Calculated properties

crystal & space group & method & remark & energy of mixing from TaZn3 and NbZn3 in the P-6m2 structure [meV/atom] \\
\hline
Zn$_{12}$NbTa$_3$ & #187 & r²SCAN+D3(BJ)-ATM+SOC & doubtful: it includes the strain energy of another functional's geometry & 1.570 \\